Crystal	Symmetry	Case	Method	Result
Co5Al6	C2/m	Pt substituting for Co (14-fold site), 1 in 15	r2SCAN	density of states within about 0.4 eV of the Fermi energy 0.389 states/eV per atom
Cu4Hg2Si2Te5S3	P1, #1	-	HSE06	calculated band gap 1.20 eV